{"formula": "GaMgAgSe3", "sg": "#8", "case": "electron transport", "xc": "HSE06 + spin-orbit coupling", "maximum S²σ/τ at room temperature [×10¹⁰ W/(m K² s)]": 1.6, "maximum S²σ/τ at 600 K [×10¹⁰ W/(m K² s)]": 5.5, "maximum S²σ/τ at 900 K [×10¹⁰ W/(m K² s)]": 16}